PBEsol gives a neutral P-on-Br antisite in a sheet of BrGe2P (with +2% equibiaxial in-plane strain applied to a 32-atom cell) (remark: doubtful) an EA of 4.79 eV.